When a silicon dangling bond back-bonded to three carbon atoms near the interface of SiO2 on the polar basal faces of 4H-SiC (model #2) (0.7 Å into the 4H-SiC from interface 1, the Si face, (0001), of 4H-SiC against SiO2, total charge 0, reaction: Si• + H2 → Si-H + H) is calculated with HISS (remark: one path at one site in one model; the same calculation in HSE06 missed its lab check), the forward reaction barrier is 0.60 eV, the activation energy for the reverse reaction, E_a,r is 0.10 eV and the E_FS − E_IS is 0.51 eV.
When the reaction TaCl5 → TaCl4* + Cl* at a full inhibitor layer of aniline (bound by aniline → C6H6N* + ½ H2; 2.0 per nm²) on bare W(110) surface (cell footprint 1.48 nm²) is calculated with r2SCAN+rVV10 (remark: not checked against measurements; the inhibitors move aside, over an unknown barrier), the energy of the transition state with respect to the separated reactants is -2.54 eV, the activation energy from the adsorbed state is 0.18 eV and the reaction energy to the adsorbed products, relative to the separated reactants is -4.03 eV.
We ran HSE06 (relaxed in HSE06) on substitutional N at the O site in a-InGaZnO with In:Ga:Zn = 1:4:1 (O site, d(Ga–O) = 1.83, 1.87, 1.97 Å in the defect-free cell) (remark: a learned potential made the glass; not checked against measurements, and a related check on crystals missed; one site in one model) and found that its incorporation energy of ½N2 into the O vacancy (initial charge 0, final charge -1, Fermi energy at the CBM, negative if exothermic) is -0.74 eV and its incorporation energy of ½N2 into the O vacancy (initial charge +2, final charge -1, Fermi energy at the CBM, negative if exothermic) is -1.50 eV.
We ran HSE06 on r2SCAN geometries on an O atom (bonded to 3 In and 1 Zn; 3.18 Å from the defect) at an O vacancy holding two H (charge 0; as two H on metals; the missing O was bonded to 1 Ga and 3 Zn; nearest metals Zn at 1.7 Å, Zn at 1.9 Å, Zn at 2.5 Å, Ga at 3.1 Å and In at 3.4 Å) in glassy InGaZnO4 (remark: such values missed their lab check; a learned potential made the glass) and found that its ¹⁷O QCC (C_Q) is -3.40 MHz.
When a surface Al atom (bonded to 3 N, and to F of the adsorbate; 0.1 Å above the adsorbate-free surface's top heavy atom) beside reacted CF2 (split into CF (on Al and N) and F (on Al)) on clean AlN(10-10) (at a coverage of 1.08/nm²) is calculated with r2SCAN ΔSCF on r2SCAN+rVV10 geometries (remark: its lab check passed, but had no case like this; other products may be lower), the ΔE_B(Al 2p3/2) relative to the substrate line is 0.87 eV, the Al 2p3/2 core-level shift excluding final-state screening, relative to the same line of the substrate is 0.38 eV and the relaxation contribution to the Al 2p3/2 chemical shift with respect to the substrate peak is 0.49 eV.
When the band of the umbrella of SiH3 bonded to Ge (one mode per cell) at the reacting site after the step SiH3Cl(g) → SiH3* + Cl* (at neighbouring atoms of two dimers in one row (bare Ge and bare Ge)) on otherwise H-covered Si(001)-2×1 (2.4 nm² cell) is calculated with rev-vdW-DF2 (remark: not checked against measurements; the product may have lower forms), the integrated IR absorption intensity per cell, polarised along the surface normal is 120 km/mol.
When an O vacancy near the interface of HfO2/SiO2 on the Si(001) substrate (1.6 Å into the amorphous HfO2 from interface 2, the first interface of SiO2 with HfO2, at a site bonded to 3 Hf, Fermi level at the VBM of Si, against O2 molecules) is calculated with hybrid DFT (HSE06) (remark: one site in one model; the defect moves or rebonds away from this site; not checked against measurements), the E_f (q = 0) is 5.43 eV.
We ran r2SCAN ΔSCF on an O atom (bonded to 2 Al at 1.70 to 1.85 Å and 1 Mg at 1.98 Å; bonded to the added Mg; 3.3 Å into the amorphous Al2O3 from the electrode's outer plane) at Mg on Al's site (2.5 Å into the amorphous Al2O3 from the electrode's outer plane) in a stack of amorphous Al2O3 sandwiched between Mo(110) electrodes with 6.2 additional O atoms/nm² (remark: atoms' shifts narrowly missed their lab check; one small model of the interface; the stack has a lower, rebuilt form; the shift's zero is unsure by a few tenths of an eV) and found that its O 1s BE shift (reference: mean peak position in defect-free amorphous Al2O3, 3–5.5 Å from the metal) is -1.42 eV.
When an unsupported (001) film with a thickness of 0.78 nm, made of MoSi2 (I4/mmm, no. 139) (6 atomic planes, both surfaces ending in Si 1.29 Å above the adjacent Mo plane as cut, ordered O overlayer adsorbed on the upper surface at a coverage of 9.7 atoms nm⁻²) is calculated with DFT (r2SCAN) (remark: this method missed its lab check on elements' work functions; partly reconstructed from the ideal cut), the work function Φ averaged over both faces is 4.82 eV.
When the removal of one surface atom as RuCl4(g) on initially bare RuO2(110), after replacing 7.7 O per nm² by 2 Cl each (1.18 nm² cell) is calculated with RPBE//r2SCAN+rVV10 (remark: not checked against measurements; a rebuilt layer, which a real surface needn't reach; an upper bound; its electronic state is in doubt), the removal energy of the most easily removed site found, with surface species providing any ligands is -0.10 eV.
When V_O with 2 added H near the a-HfO2/a-InGa3Zn2O8 interface (depth in a-HfO2 = 2.0 Å, relative to interface 1) is calculated with hybrid DFT (HSE06) (remark: one site in one model; the passivant doesn't stay bonded at the defect), the net magnetic moment (spin only) in charge state +4 is 0.00 μB.
When tetragonal (P42/nmc) Hf0.5Zr0.5O2 with Al on 6.25% of the cation sites and compensating vacancies on 1.56% of the O sites (clamped to the polar phase's (111) plane at +3% biaxial strain, in its own lowest orientation, one quasi-random Hf15Zr15Al2O63 cell) is calculated with r2SCAN+rVV10 (remark: the tetragonal cell is distorted, and is tetragonal only on average), the effective coordination number of oxygen is 3.1 and the mean interatomic distance from O to its bonded neighbors is 2.106 Å.
When substitutional Sb on the Ge site at the 90° Shockley partial dislocation in Ge (Fd-3m, no. 227) (Burgers vector 1/6⟨112⟩, line along ⟨110⟩, glide plane (111), core structure: glide set, with the double-period reconstruction, one defect per 16.1 Å of line) is calculated with DFT (r2SCAN), the Sb nearest-neighbour distance at the dislocation core (q = +1) is 2.61 Å, the Löwdin charge on Sb at the dislocation core in charge state +1 is 0.31 e, the distance of the lowest-energy site from the dislocation core centre, charge state +1 is 3.1 Å and the excess Voronoi volume, in the undecorated dislocation core, of the lowest-energy site for defect charge +1 is 3.1 %.
We ran ωB97M-V//ωB97X-D3(BJ) on CuF(OH)⁺ → CuF⁺ + OH (gas phase) (remark: not checked against measurements; a ground state's spin is unsure) and found that its energy change on dissociation at 0 K is 2.02 eV.
When an O atom (bonded to 4 Zn at 1.92 to 2.02 Å) in a-In-Zn-O (cation ratio In:Zn = 1:3) (pristine, quenched model 1) is calculated with r2SCAN with semicore states (remark: such values missed their lab check; a learned potential made the glass), the ¹⁷O QCC (C_Q) is 2.09 MHz.
We ran DFT (r2SCAN) on ZnO (space group P63mc) doped with 2.6×10²¹ cm⁻³ La (6.25% of the Zn sublattice) (periodically doped with neutral impurities, r2SCAN cell parameters from before doping, excluding SOC) (remark: not checked against measurements) and found that its band velocity renormalization v/v_undoped at the Fermi surface (corrected for Brillouin-zone folding) is 0.99, its band-unfolding weight on the Fermi surface is 85 %, its La character of the band at the Fermi surface is 4.8 % and its replaced-atom character of the undoped band at the Fermi surface is 2.6 %.